ordered TiGe0.25Si1.75 (I212121) by r²SCAN → plasma frequency ωp 4.8 eV, vF,rms 0.59 ×10⁶ m/s, D(EF) including both spins 0.37 per eV per atom, electron–phonon coupling constant λ 0.30, electron–phonon transport coupling constant λtr 0.31, phonon energy at 50% of the integrated transport EPC strength λtr 30 meV
Sr2ZnS3 (Pnma) by r²SCAN → temperature coefficient of the valence band edge at 300 K (fixed lattice) 0.32 meV/K, zero-point shift ΔE_VBM without lattice expansion 94 meV, VB edge energy shift ΔEv at 300 K excluding lattice expansion 153 meV